Experimentally, Fe2TiO5 (Cmcm) has a band gap of 2.2 eV (n-type). At the r2SCANh level, Fe2TiO5 (Cmcm) shows a r2SCANh band gap of 3.04 eV and a difference between the direct and fundamental band gaps (r2SCANh) of 0.00 eV. At the r2SCANh level, Mn6MgO12 (Cc) shows a r2SCANh band gap of 2.32 eV.